GaAl4N3As2 (#1) by r2SCAN+D3(BJ) (remark: doubtful: it includes the strain energy of another functional's geometry) => energy of mixing from Ga5N3As2 and Al5N3As2 in the C2 structure 15.72 meV/atom
Ga2Al3N3As2 (#5) by GGA-PBEsol => energy of mixing from Ga5N3As2 and Al5N3As2 in the C2 structure 38.12 meV/atom